When the etch step (*O)3SiH + HF(g) + NH3(g) → (*O)2SiHF + *OH + NH3(g) (HF breaking the Si-O back bond, with NH3 as the proton's relay) on α-cristobalite SiO2(101) with 4.9 Si-H per nm² (1.63 nm² supercell) is calculated with HSE06-D3(BJ)//r²SCAN+rVV10 (remark: not checked against measurements), the combined adsorption energy E_ads of both molecules in the pre-reaction complex (negative if favourable) is -0.90 eV, the ΔE_rxn with reactants and products at infinite separation is 0.15 eV, the E(separated products) − E(separated reactants) at the best site found is -0.28 eV and the ΔE_rxn from isolated reactants to adsorbed products (before desorption) is -0.46 eV.
We ran LAK ΔSCF on r²SCAN geometries on an O atom (neighbours Zn at 1.98 Å (which has 4 O), In at 2.09 Å (5 O), In at 2.30 Å (6 O), In at 2.31 Å (5 O); 2.71 Å from the defect) at interstitial H (charge -1; as H on metal; nearest metals In at 1.8 Å, In at 2.6 Å, In at 2.7 Å, In at 3.0 Å and In at 3.1 Å) in indium zinc oxide (amorphous, 5 In per 1 Zn) (remark: not checked against measurements; a learned potential made the glass; usually not the lowest form at this charge; without the cell's charged background, about 0.2 eV higher per unit of positive charge) and found that its O 1s chemical shift in binding energy, referenced to the average of all O sites in the defect-free film is 0.10 eV.
We ran LC-ωPBE-D3(BJ)/SMD//B3LYP-D4 on the aqueous cleavage of the Si-N bond of SiCl(OH)2-NHSiH3 (a cluster model of nitride with leftover Cl) by F⁻ (3 added explicit waters, c(etchant) = 1 mol/L, along the associative path) (remark: this method missed its lab check) and found that its complexation free energy at 25 °C (reactant complex minus separated reactants) is 16.8 kJ mol⁻¹, its free energy of the Si–F bond-forming transition state TS1 relative to the isolated reactants at 25 °C is 33.2 kJ mol⁻¹, its ΔG(separated reactants → intermediate adduct) at 25 °C is -0.8 kJ mol⁻¹, its relative Gibbs energy of TS2 at 25 °C (Si-N cleavage and 2 H transfers, separated reactants set to zero) is 77.0 kJ mol⁻¹ and its relative free energy of the product complex (PC) at 25 °C, with the sum of the isolated reactants set to zero is -17.9 kJ mol⁻¹.
We ran PBE0-D3(BJ)//ωB97X-D3(BJ) on an intermediate complex in the ligand exchange AlF3 + AlH(CH3)2 → AlHF2 + Al(CH3)2F in the gas phase (S = 0, new bonds formed and old bonds not yet broken) (remark: not checked against measurements) and found that its enthalpy relative to the separated reactants at 298 K is -177.4 kJ mol⁻¹.